1. Bi1 Ca1 Sr1 (space group P4/nmm): r2SCAN+rVV10 cell volume per atom 35.4 Å³/atom
2. Al5 Cu1 Ir1 La1 (space group Imm2): r2SCAN modulus of rigidity (G) 59.5 GPa, Young's modulus of elasticity 149 GPa, Poisson's ratio (μ) 0.26, density 6.10 g/cm³, bulk modulus 101 GPa, universal elastic anisotropy index 0.16